DFT results

| crystal | symmetry | system | functional | remark | result |
|---|---|---|---|---|---|
| SnO2 | P6222 | - | r²SCAN | doubtful | hole mass (harmonic mean over directions) 6.462 m_e |
| Ga3AlP4 | Amm2 | - | PBE+D3 | doubtful: the cell isn't fully relaxed | hole mass (harmonic mean over directions) 0.231 m_e |
| ZnGeTi2O6 | R3 | -3% biaxial strain in the (0001) plane, other dimensions held | mBJ | - | hole mass (harmonic mean over directions) 2.541 m_e |
| Ga2TeSe | P63mc | - | r²SCAN+D3(BJ) | - | hole mass (harmonic mean over directions) 0.278 m_e; shear modulus (Hill average) 19.15 GPa; Young's modulus (Hill average) 47.16 GPa; elastic constant C11 91.05 GPa; elastic constant C12 22.49 GPa |